Calculated properties

Calculations on a gain peak (mostly the symmetric C-H stretch of CH2 bonded to C and Ru) in the infrared difference spectrum (after less before, reacting groups only, field normal to the surface, 20 cm-1 line width) of the step Pt(MeCp)Me3 → C9H15Pt* + H* (Pt(MeCp)Me3 dissociates at a C-H bond of the ring's methyl) on bare Ru(0001) (1.0 nm² cell) with r2SCAN+rVV10 (remark: such values missed their lab check in r2SCAN+rVV10; the product may have lower forms) yield a harmonic wavenumber of 3042 cm-1.
Calculations on the band of the scissor of CH2 bonded to C and S (one mode per cell) at the reacting site after the step EtSH → SEt* + H* (EtSH dissociates at a bond to H) on W(110) (clean) (simulation cell of 1.1 nm²) with rev-vdW-DF2 (remark: such values missed their lab check in r2SCAN+rVV10; the product may have lower forms) yield a harmonic wavenumber of 1402 cm-1.
With r2SCAN+rVV10, we obtain for the band of the antisymmetric C-H stretch of CH3 bonded to three Mo (the higher in wavenumber of 2 such; one mode per cell) at the reacting site before the step Me* + H* → CH4 (earlier: CH4 dissociates at a bond to H) on bare Mo(110) (1.1 nm² cell) (remark: such values missed their lab check in r2SCAN+rVV10) a harmonic wavenumber of 2879 cm-1, an anharmonic wavenumber (Morse estimate) of 2729 cm-1 and a harmonic wavenumber with D in place of H of 2120 cm-1.
Calculations on the band of the bend of SiH bonded to three Si (the lower in wavenumber of 2 such; one mode per cell) beside the reacting site before the step SiH3CH3(g) → SiH2CH3* + H* (at two bonded surface atoms (bare Si and bare Si)) on otherwise hydrogen-terminated Si(110) surface (simulation cell of 1.3 nm²) with r2SCAN+rVV10 yield a harmonic wavenumber of 588 cm-1 and a harmonic wavenumber with D in place of H of 431 cm-1.
With rev-vdW-DF2, we obtain for the band of the antisymmetric C-H stretch of CH3 bonded to N (4 modes per cell) at the reacting site after the step SiMe3* → SiMe2* + Me* (earlier: SiMe3(NMe2) dissociates at its bond to NMe2) on bare Al(111) (1.1 nm² cell) (remark: such values missed their lab check in r2SCAN+rVV10; the product may have lower forms) a harmonic wavenumber (intensity-weighted mean) of 2971 cm-1.
Calculations on the band of the Si-O stretch of O bonded to Hf and Si (mixed with the antisymmetric Hf-O stretch of O bonded to Hf and Si; Si-O stretch of OH bonded to Si; the lower in wavenumber of 2 such; one mode per cell) at the reacting site after the step O-H* + O-HfI3* → (O)2HfI2* + HI (earlier: HfI4 binds at O-H and loses I as HI) on amorphous SiO2 with 4.1 OH per nm² (1.5 nm² cell) with GGA-PBEsol (remark: such values missed their lab check in r2SCAN+rVV10; one small patch, and a learned potential made the glass; the product may have lower forms) yield a harmonic wavenumber of 963 cm-1.
Calculations on the band of the less bonded N-H stretch of hydrogen-bonded NH2 bonded to Al (one mode per cell) at the reacting site after the step N-H* + HfCl4 → N-HfCl3* + HCl on AlN(10-10), with one NH2 on each top Al and one H on each top N (0.9 nm² cell) with rev-vdW-DF2 (remark: the product may have lower forms) yield a harmonic wavenumber of 3463 cm-1.
With RPBE at r2SCAN's lattice, we obtain for substitutional Ge on the Y site neighboring substitutional Si on the Y site (Ge_Y–Si_Y) in cubic Y2O3 (charge +2, C1 symmetry, local vibrational mode: the 3rd highest of 4 found about its light atoms) (remark: its lab check passed, but had no case like this) a harmonic wavenumber of 738 cm-1.
With r²SCAN, we obtain for substitutional Si on the Ga site neighboring substitutional Zn on the Ga site (Si_Ga–Zn_Ga) in beta-Ga2O3 (charge +1, at a 4-fold site of Ga, C1 symmetry, local vibrational mode: the 3rd highest of 4, mainly a stretch of O-Si) (remark: its lab check passed, but had no case like this) a harmonic wavenumber of 858 cm-1, a harmonic wavenumber (³⁰Si in place of ²⁸Si at the defect's Si) of 850 cm-1 and a harmonic wavenumber (¹⁸O in place of ¹⁶O at an O 1.66 Å from the defect's Si) of 837 cm-1.
With r²SCAN, we obtain for substitutional Al on the Zn site neighboring substitutional Li on the Zn site (Al_Zn–Li_Zn) in Se1 Zn1 (charge 0, Cs symmetry, local vibrational mode: the 5th highest of 6) a harmonic wavenumber of 346 cm-1 and a harmonic wavenumber (⁶Li in place of ⁷Li at the defect's Li) of 347 cm-1.
With r2SCAN+rVV10, we obtain for the band of the bend of OH bonded to Al and In (one mode per cell) at the reacting site before the step O-H* + O-AlMe2* → (O)2AlMe* + CH4 (earlier: AlMe3 monomer binds at O-H and loses Me as CH4) on amorphous InGaZnO4 with 6.9 OH per nm² (1.2 nm² cell) (remark: such values missed their lab check in r2SCAN+rVV10; one small patch, and a learned potential made the glass; noisy force constants) a harmonic wavenumber of 814 cm-1.
With RPBE at r2SCAN's lattice, we obtain for substitutional B on the Ga site neighboring substitutional Cu on the Ga site (B_Ga–Cu_Ga) in As1 Ga1 (charge -2, Cs symmetry, local vibrational mode: the highest of 3) a harmonic wavenumber (64-site cell, one k-point) of 541 cm-1.
With r2SCAN+rVV10, we obtain for the band of the torsion of CH3 bonded to Si (the lower in wavenumber of 2 such; one mode per cell) at the reacting site after the step SiMe3Cl → SiMe3* + Cl* on pristine α-Al2O3(0001) (simulation cell of 1.4 nm²) (remark: such values missed their lab check in r2SCAN+rVV10; other bonds also changed, which the equation doesn't show; the product may have lower forms) a harmonic wavenumber of 315 cm-1 and a harmonic wavenumber with D in place of H of 225 cm-1.
Calculations on the band of the bend of SiH bonded to two Ge and Si (2 modes per cell) at the reacting site after the step Si2H6(g) → Si2H5* + H* (at the two atoms of one dimer (bare Si and bare Si)) on clean (001) surface of Si0.5Ge0.5, 2×1-reconstructed (simulation cell of 2.5 nm²) with GGA-PBEsol (remark: the product may have lower forms) yield a harmonic wavenumber (intensity-weighted mean) of 575 cm-1.
With PBEsol at r2SCAN's lattice, we obtain for substitutional P on the Si site neighboring substitutional P on the Si site (P_Si–P_Si) in sinoite (Si2N2O) (charge 0, C1 symmetry, local vibrational mode: the 2nd highest of 2, mostly of atoms other than the defect's P, in a phonon gap) (remark: its lab check passed, but had no case like this) a harmonic wavenumber of 859 cm-1.
With r²SCAN, we obtain for substitutional Si on the In site neighboring an In vacancy defect (Si_In–Vac_In) in bixbyite In2O3 (charge -2, C1 symmetry, local vibrational mode: the 2nd highest of 4) (remark: its lab check passed, but had no case like this) a harmonic wavenumber of 856 cm-1 and a harmonic wavenumber (³⁰Si in place of ²⁸Si at the defect's Si) of 852 cm-1.